Computed values

HfGa3/4H-SiC(000-1) contact by r²SCAN with HSE06 band edges (remark: this method failed its lab check) → electron barrier 2.02 eV, hole barrier 1.12 eV
Pmmn Cu3Sn(001) on Pca21 CoAsS(120) by r²SCAN+rVV10 with HSE06 band edges (remark: this method failed a lab check: a barrier's change between two metals on one substrate) → electron barrier 0.82 eV, hole barrier 0.96 eV
Au/InAlP2(110) contact by r²SCAN with HSE06 band edges (remark: this method failed a lab check: a barrier's change between two contacts on one III–V crystal; this method failed a lab check: a barrier's change between two nitrides or other such compounds on Si or Ge) → electron barrier 1.38 eV, hole barrier 0.86 eV
corundum-type Mg4Nb2O9(0001) contacted by rhombohedral Ti5Al2C3(0001) by r²SCAN+rVV10 with HSE06 band edges (remark: this method failed a lab check: a barrier's change between two metals on one substrate) → electron barrier 0.40 eV, hole barrier 4.85 eV